Simulation summary

With r²SCAN, we obtain for Cs2PbBr4 (I4/mmm) an electronic permittivity by r2SCAN of 3.31.